Calculations on a sheet of HfZrS2Se2 (-2% biaxial strain in its plane) with PBEsol yield an electron affinity χ of 5.30 eV.
Calculations on a two-dimensional structure of SnO with PBEsol yield an electron affinity χ of 2.48 eV.
Calculations on a two-dimensional structure of WSTe with PBEsol (remark: doubtful) yield an electron affinity χ of 3.08 eV.
Calculations on a two-dimensional structure of GeSb$_2$Se$_2$Te$_2$ (biaxial in-plane strain ε = -0.75%) with HSE06@PBE (remark: doubtful) yield an electron affinity χ of 4.96 eV.
Calculations on a two-dimensional structure of AuHO$_2$ (uniaxial Δa/a$_0$ = -1.5%, with a the shortest lattice vector) with r2SCAN (remark: doubtful) yield an electron affinity χ of 4.96 eV.
With PBE, we obtain for a two-dimensional structure of MoSeTe (-1.2% in-plane uniaxial strain perpendicular to the shortest lattice vector) an electron affinity χ of 3.80 eV.
Calculations on a two-dimensional structure of SnPbNF (biaxial in-plane strain ε = -2.4%) with PBEsol yield an electron affinity χ of 5.17 eV.
With HSE06@PBE, we obtain for a two-dimensional structure of ordered Bi$_2$Se$_{0.5}$Te$_{2.5}$ (+3.6% in-plane uniaxial strain perpendicular to the shortest lattice vector, other dimensions fixed) an electron affinity χ of 4.60 eV.